Simulation summary

DFT-PBEsol predicts that a substitutional B atom (B$_\text{C}$) in a sheet of carbon (C) (3.12% B-doped, at an in-plane biaxial strain of +2%) (remark: doubtful) has an electron work function of 5.2 eV.
DFT-PBE predicts that the (001) cubic NaO$_3$Br surface (P2$_1$3) (film 13.3 angstroms in thickness) (remark: doubtful: it includes the strain energy of another functional's geometry) has a γ$_{surf}$ of 0.2 J m-2.
optB86b-vdW predicts that the (001) surface of B19 WIr (Pmma) (19.4 Å film) has an electron work function of 5.3 eV.
rVV10 gives the (111) fluorite-type cobalt disilicide surface (film 6.2 angstroms in thickness) a theoretical band gap E$_g$ of 0.0 eV.